| Crystal | Symmetry | System | Functional | Remark | Result | experimental value |
|---|---|---|---|---|---|---|
| Hf2ZrSe6 | No. 162 | - | PBE+D3(BJ) | - | lowest optical phonon frequency at Γ (imaginary shown as negative) 57.72 1/cm | - |
| LuRu5 | No. 191 | - | MACE-MPA-0 (machine-learned potential) | without LO-TO splitting | highest phonon wavenumber at q = 0 (without LO–TO splitting) 264 1/cm | - |
| Zn2HfGeO6 | No. 146 | - | DFT-PBE | - | E_f -2.07 eV per atom | - |
| ordered Mg0.25Zn0.75O | No. 156 | +2% uniaxial strain parallel to [0001] | PET-MAD-S 1.6 (machine-learned potential) | - | energy difference ΔE with respect to the unstrained lattice 2.105 meV/atom; uniaxial stress (+ tensile, − compressive) 2.924 GPa | - |
| BO2N | No. 25 | - | DFT-PBE | - | theoretical density 2.477 g/cm3; mean nearest-neighbour (NN) spacing 1.440 Å; a-axis length 2.342 Å; unit-cell edge length b 2.782 Å; unit cell dimension c 5.845 Å; average distance from the O site to its 4 nearest neighbors 1.891 Å | - |
| InPbO2 | P4/mmm | - | MACE-MPA-0 (machine-learned potential) | - | E_f -1.00 eV per atom | - |
| Ca2TiNbO6 | P4/mmm | - | SevenNet-0 (machine-learned potential) | - | bulk modulus 172 GPa | - |
| Sr2CaF6 | No. 71 | pressure: 15 GPa | DFT-PBEsol | - | lowest optical phonon frequency at Γ (imaginary shown as negative) 120.2 1/cm; orientationally averaged electronic relative permittivity ε_r,∞ 2.414 | - |
| Sr2PbZrO6 | No. 225 | - | DFT-r2SCAN | - | average volume per atom 14.7 A^3/atom | - |
| Co3Cu4Pt | No. 156 | (0001) biaxial strain, ε = +1.6% | DFT-PBEsol | - | net magnetic moment μ 0.61 μ_B/atom | - |
| ZrMoC2 | No. 123 | at the lattice parameters of TaMoC2 | WC | - | DOS within ~0.2 eV of E_F 0.392 states/eV per atom; average band velocity magnitude at E_F 6.599 10⁵ m/s | - |
| ordered Ba0.5Sr0.5TiO3 | No. 99 | (001) biaxial strain, ε = +3% | DFT-PBEsol | doubtful | orientationally averaged effective hole mass (harmonic average) 1.182 mₑ | - |
| TiTa | P-3m1 | - | PBE+SOC | - | DOS within ~0.2 eV of E_F 1.417 states/eV per atom; average band velocity magnitude at E_F 2.823 10⁵ m/s | - |
| HfSn2GeO8 | No. 6 | - | r²SCAN+rVV10 | without LO-TO splitting | highest phonon wavenumber at q = 0 (without LO–TO splitting) 813 1/cm | - |
| ordered Ba0.5Sr0.5WO4 | No. 82 | (001) biaxial strain, ε = +1.5% | PET-OMat-S (machine-learned potential) | - | energy difference ΔE with respect to the unstrained lattice 2.438 meV/atom; average in-plane stress (tensile positive) 1.527 GPa | - |
| Nb2AgCu3 | No. 156 | - | WC | - | DOS within ~0.2 eV of E_F 0.647 states/eV per atom | - |
| ordered CdS0.25Se0.25Te0.5 | No. 156 | (0001) biaxial strain, ε = -1.5% | DFT-r2SCAN | - | ε_⊥ (normal to the (0001) plane) 1.304 % | - |
| ordered AlP0.25As0.5Sb0.25 | No. 121 | - | DFT-r2SCAN | - | lowest optical phonon frequency at Γ (imaginary shown as negative) 97.83 1/cm | - |
| La3YO6 | No. 148 | (0001) biaxial strain, ε = -3% | DFT-PBE | - | energy difference ΔE with respect to the unstrained lattice 15.85 meV/atom; average in-plane stress (tensile positive) -4.698 GPa | - |
| La2ScTl9 | No. 164 | at the lattice parameters of La2ScIn9 | DFT (LDA) | - | DOS within ~0.4 eV of E_F 0.485 states/eV per atom | - |
| YLuSe2F2 | No. 166 | - | DFT-PBE | - | average volume per atom 21.0 A^3/atom | - |
| Ga4As3P | Pmm2 | - | DFT-r2SCAN | - | E_f -0.47 eV per atom | - |
| LuNi5 | P6/mmm | - | WC | - | net magnetic moment μ 0.25 μ_B/atom | - |
| Ge2SbGaTe5 | No. 156 | +2.4% biaxial strain in (0001), no Poisson relaxation | rev-vdW-DF2 | - | computed energy gap 0.00 eV | - |
| BiNbO4 | No. 31 | - | DFT-PBE | - | orientationally averaged effective hole mass (harmonic average) 1.371 mₑ | - |
| Sn3N4 | No. 159 | - | DFT-PBE | - | Hill shear modulus 44.20 GPa; Young's modulus (Voigt–Reuss–Hill average) 117.0 GPa; elastic tensor component C11 171.5 GPa; elastic tensor component C12 83.00 GPa; elastic tensor component C13 76.69 GPa | Sn3N4 (γ, spinel, Fd-3m): shear modulus 64 GPa (nanoindentation) |
| zincblende BeSe | - | - | HSE06@PBE | - | computed energy gap 3.52 eV | band gap 4.2 eV |
| TaSi2CGe2 | No. 156 | - | DFT-PBEsol | - | DOS within ~0.2 eV of E_F 0.476 states/eV per atom | - |
| Ti2BiAlO6 | No. 123 | pressure: 5 GPa | DFT-r2SCAN | - | DOS within ~0.2 eV of E_F 0.065 states/eV per atom | - |
| Pb2NbTiO6 | P4/mmm | +3.6% biaxial strain in the (110) plane | DFT (LDA) | - | ε_⊥ (normal to the (110) plane) -3.247 % | - |
| Na2PtCl6 | No. 225 | - | DFT-PBEsol | - | average volume per atom 23.7 A^3/atom | - |
| PtPdSi | No. 38 | (001) biaxial strain, ε = -0.8% | PET-MAD-S 1.6 (machine-learned potential) | - | energy difference ΔE with respect to the unstrained lattice 0.872 meV/atom; average in-plane stress (tensile positive) -1.192 GPa | - |